Simulation summary

compound & space group & theory & result \\
\hline
CsK2TaO4 & I-42m & r²SCAN & hole effective mass in the ab plane 8.1 m₀; m$_{h}$* along c 24 m₀ \\
BaCa(HPO$_{4}$)$_{2}$ & #14 & r²SCAN & bulk modulus K 65 GPa \\
Th2Ni4ZnSi3 & P-4m2 & r²SCAN & Th 6d partial density of states at the Fermi level per eV per Th atom 0.75; Th 5f partial density of states at the Fermi level per eV per Th atom 0.19; Ni 3d partial density of states at the Fermi level per eV per Ni atom 0.57; Zn 3d partial density of states at the Fermi level per eV per Zn atom 0.018; Si 3p partial density of states at the Fermi level per eV per Si atom 0.44 \\
Na2Cd3Si3O10 & C2/c & r²SCAN+SOC & r2SCAN band gap with spin-orbit coupling 3.16 eV \\
TiFe$_{6}$Ga & #123 & r²SCAN & bare Drude plasma energy 3.57 eV; minimum unscreened ħω_p over polarizations 3.10 eV; lowest plasmon excitation energy 17.46 eV; LSPR quality factor −ε′/ε″ (λ = 633 nm) 0.14; solar absorptance of an opaque sample 39 %; VLT (10 nm film) 20 % \\
AlLa$_{3}$MnS$_{7}$ & P6$_{3}$ & r²SCAN & principal component of the electric field gradient at the lanthanum site 10.7 ×10²¹ V/m²; quadrupole asymmetry parameter for lanthanum 0.78; La quadrupolar coupling magnitude 53.2 MHz; highest NQR transition frequency for La 10.7 MHz; principal component of the electric field gradient at the manganese site -0.53 ×10²¹ V/m²; quadrupole asymmetry parameter for manganese 0.00 \\
Ta$_{2}$Co$_{2}$Pd & #127 & r²SCAN & CIELAB lightness L* 77; redness (a*) 2; CIE b* -1; C* 2 \\
C6H4AgN5 & P-1 & r²SCAN+rVV10 & density of states effective mass of holes 6.9 m₀; effective density of states in the valence band at 300 K 4.5e+20 cm^-3; VB1–VB2 splitting 0.00 eV \\